Calculated properties

At the DFT-r2SCAN level, a vacancy–sulfur defect pair (VC–SC) in 4H-silicon carbide (4H polytype, charge +2, on the C site with 4 Si at 1.89 Å and the C site with 4 Si at 1.88 to 1.90 Å) (remark: such values missed their lab check) shows an initial-state C 1s core-level binding-energy shift relative to the perfect crystal, averaged over 2 atoms 2.7 Å from the defect center of 0.84 eV, an initial-state C 1s core-level binding-energy shift relative to the perfect crystal, averaged over 2 atoms 2.8 Å from the defect center of 0.98 eV, an initial-state C 1s core-level binding-energy shift relative to the perfect crystal, averaged over 2 atoms 3.3 Å from the defect center of 1.10 eV, an initial-state shift in C 1s core-electron binding energy (ΔCEBE) from its perfect-crystal value, for a single atom 4.0 Å from the defect center of 0.73 eV and an initial-state shift in C 1s core-electron binding energy (ΔCEBE) from its perfect-crystal value, for a single atom 4.4 Å from the defect center of 0.98 eV.